First-principles data

* Ag2PdSn (Pm), (001) in-plane biaxial strain of +1%: PBE+SOC density of states within about 0.2 eV of the Fermi energy 0.395 states/eV per atom
* RuNi2Si6 (P-3m1): DFT (PBE) density of states within about 0.2 eV of the Fermi energy 0.254 states/eV per atom
* SrZn2Ge2 (I4/mmm), uniaxial ε_[100] = +2%, ε⊥ = 0: DFT (PBEsol) density of states within about 0.2 eV of the Fermi energy 0.229 states/eV per atom, E_strain 2.566 meV atom⁻¹, σ (uniaxial, tension positive) 2.021 GPa
* SnTe2 (P63mc): PBE+D3(BJ) (remark: doubtful) density of states within about 0.2 eV of the Fermi energy 0.535 states/eV per atom
* TiFeCoNi (Pmm2), on the lattice of MnFeCoNi: vdW-DF-cx density of states within about 0.2 eV of the Fermi energy 1.040 states/eV per atom, average vF 2.367 10⁵ m/s, near-EF spin polarization 23.77 %, maximum local spin moment 1.076 μB
* MoVS4, nanosheet: r2SCAN meta-GGA density of states within about 0.2 eV of the Fermi energy 0.483 states/eV per atom
* Fe3Co2Pd (P-3m1): optB86b-vdW density of states within about 0.2 eV of the Fermi energy 1.081 states/eV per atom, near-EF spin polarization -75.99 %, maximum local spin moment 2.737 μB
* AuCu2Ti (F-43m): DFT (PBEsol) density of states within about 0.2 eV of the Fermi energy 0.783 states/eV per atom, average vF 3.270 10⁵ m/s
* LaGaPb (P63/mmc), with the lattice vectors of LaCuPb: DFT (PBE) density of states within about 0.2 eV of the Fermi energy 0.346 states/eV per atom
* Fe6PtNi (P4/mmm), uniaxial ε_[100] = -1.5%, ε⊥ = 0: DFT (PBE) density of states within about 0.2 eV of the Fermi energy 0.859 states/eV per atom, near-EF spin polarization -57.69 %, maximum local spin moment 2.817 μB
* Hg3Te2S (I4/mmm), at 3 GPa: DFT (PBEsol) density of states within about 0.2 eV of the Fermi energy 0.466 states/eV per atom
* Si3CGe2 (P3m1): optB88-vdW (remark: doubtful) density of states within about 0.2 eV of the Fermi energy 0.118 states/eV per atom
* TiCrC2 (P4/mmm): DFT (PBEsol) (remark: doubtful) density of states within about 0.2 eV of the Fermi energy 0.633 states/eV per atom, average vF 3.592 10⁵ m/s, shear modulus (VRH average) 194.4 GPa, VRH Young's modulus 480.3 GPa, single-crystal elastic constant C11 535.0 GPa, single-crystal elastic constant C12 230.4 GPa
* WC-type NbN (P-6m2): r2SCAN meta-GGA density of states within about 0.2 eV of the Fermi energy 0.085 states/eV per atom
* 1T-NiTe2 (P-3m1): DFT-LDA density of states within about 0.2 eV of the Fermi energy 0.558 states/eV per atom
* IrAl (Pm-3m), with the lattice vectors of NiAl: DFT-LDA density of states within about 0.2 eV of the Fermi energy 0.205 states/eV per atom, average vF 5.448 10⁵ m/s
* Au (Fm-3m): DFT (PBE) density of states within about 0.2 eV of the Fermi energy 0.283 states/eV per atom, average vF 13.66 10⁵ m/s, shear modulus (VRH average) 33.87 GPa, VRH Young's modulus 95.19 GPa, single-crystal elastic constant C11 187.7 GPa, single-crystal elastic constant C12 157.1 GPa [observed: shear modulus 28.2 GPa (polycrystal), Young's modulus 80 GPa, C11 192.9 GPa (fcc, single crystal, 298 K, adiabatic), C12 166 GPa (single crystal)]
* A15 Cr3Ge: r2SCAN meta-GGA density of states within about 0.2 eV of the Fermi energy 0.748 states/eV per atom
* Pt2Mo-type VNi2 (Immm), (010) in-plane biaxial strain of +0.75%: DFT (PBE) density of states within about 0.2 eV of the Fermi energy 0.859 states/eV per atom, average vF 3.429 10⁵ m/s
* β-brass (CuZn) (Pm-3m), at 2.5 GPa: revPBE+D3(BJ) density of states within about 0.2 eV of the Fermi energy 0.248 states/eV per atom, average vF 13.49 10⁵ m/s, Drude plasma energy ħω_p averaged over directions 9.662 eV, (ρλ)_avg over directions 7.169 10⁻¹⁶ Ω m²
* ordered SnS1.5Se0.5 (Pm), with the lattice vectors of W2S3Se: vdW-DF2 density of states within about 0.2 eV of the Fermi energy 0.401 states/eV per atom
* NiAgCu2In2 (P-6m2), at 3 GPa: rVV10 density of states within about 0.2 eV of the Fermi energy 0.317 states/eV per atom
* Ru7Pt3 (Amm2), +2.4% uniaxial strain along [001]: DFT-LDA density of states within about 0.2 eV of the Fermi energy 1.032 states/eV per atom
* NiHg (Pm-3m): PW91 density of states within about 0.2 eV of the Fermi energy 0.602 states/eV per atom, average vF 5.588 10⁵ m/s
* Hf2SiGe (Pmma): DFT (PBE) density of states within about 0.2 eV of the Fermi energy 0.334 states/eV per atom
* CaPdH3 (Pm-3m), with the lattice vectors of CaNiH3: DFT-LDA (remark: doubtful) density of states within about 0.2 eV of the Fermi energy 0.129 states/eV per atom
* ordered AgIn0.5Al1.5 (Fmm2): optB88-vdW density of states within about 0.2 eV of the Fermi energy 0.377 states/eV per atom
* ZnSiN2 (P-6m2): rev-vdW-DF2 density of states within about 0.2 eV of the Fermi energy 0.438 states/eV per atom, average vF 3.371 10⁵ m/s
* FeCoPt (I4mm): revTPSS density of states within about 0.2 eV of the Fermi energy 0.861 states/eV per atom, average vF 3.528 10⁵ m/s, near-EF spin polarization -60.65 %, maximum local spin moment 2.882 μB
* MoFeGa (I4mm), +3.6% uniaxial strain along [001]: AM05 (remark: doubtful) density of states within about 0.2 eV of the Fermi energy 0.710 states/eV per atom, average vF 3.109 10⁵ m/s, E_strain 5.306 meV atom⁻¹, σ (uniaxial, tension positive) 4.114 GPa
* Cu2MgSnS4 (P-3m1), at 4 GPa: AM05 density of states within about 0.2 eV of the Fermi energy 0.461 states/eV per atom
* L12 TiPd3 (Pm-3m): DFT (PBEsol) (remark: doubtful) density of states within about 0.2 eV of the Fermi energy 0.315 states/eV per atom